DFT results

crystal, symmetry, method, result
Np(OH)2Cl, #11, r2SCAN+U, distance between the nearest oxygen and hydrogen atoms 0.97 Å; distance between the nearest neptunium and oxygen atoms 2.42 Å; distance between the nearest hydrogen and chlorine atoms 2.55 Å
Fe11InO16, #63, r2SCAN+U, distance between the nearest iron and oxygen atoms 1.87 Å; distance between the nearest indium and oxygen atoms 2.04 Å
Sr3Rh2Ga4, #12, r2SCAN, distance between the nearest rhodium and gallium atoms 2.45 Å; distance between the nearest strontium and rhodium atoms 3.24 Å; distance between the nearest strontium and gallium atoms 3.25 Å
CaMn5I12, #12, r2SCAN+U+rVV10, distance between the nearest manganese and iodine atoms 2.92 Å; distance between the nearest calcium and iodine atoms 3.08 Å
Ra2Cu2PuSe5, #12, r2SCAN+rVV10, distance between the nearest copper and selenium atoms 2.43 Å; distance between the nearest plutonium and selenium atoms 2.82 Å; distance between the nearest radium and selenium atoms 3.25 Å
Ta3FeRu2, Cmmm, r2SCAN, distance between the nearest tantalum and iron atoms 2.65 Å; distance between the nearest tantalum and ruthenium atoms 2.71 Å
Ti4In2ON, #164, r2SCAN, distance between the nearest titanium and nitrogen atoms 2.09 Å; distance between the nearest titanium and oxygen atoms 2.13 Å; distance between the nearest titanium and indium atoms 2.94 Å
C14H9ClN4O5S, #2, r2SCAN+rVV10, distance between the nearest hydrogen and nitrogen atoms 1.01 Å; distance between the nearest carbon and hydrogen atoms 1.08 Å; distance between the nearest oxygen and nitrogen atoms 1.22 Å; distance between the nearest carbon and oxygen atoms 1.23 Å; distance between the nearest carbon and nitrogen atoms 1.34 Å; d_NN(C–C) 1.38 Å
Pd5Cu4In, #123, r2SCAN, distance between the nearest palladium and copper atoms 2.58 Å; distance between the nearest palladium and indium atoms 2.75 Å
Ti2IrPd, #123, r2SCAN, distance between the nearest titanium and iridium atoms 2.68 Å; distance between the nearest titanium and palladium atoms 2.80 Å
K2TlInI4, #10, r2SCAN+rVV10, distance between the nearest potassium and iodine atoms 3.48 Å; distance between the nearest indium and iodine atoms 3.49 Å; distance between the nearest thallium and iodine atoms 3.50 Å
La4GaTe2Se, #10, r2SCAN+rVV10, distance between the nearest lanthanum and gallium atoms 3.04 Å; distance between the nearest lanthanum and selenium atoms 3.10 Å; distance between the nearest lanthanum and tellurium atoms 3.24 Å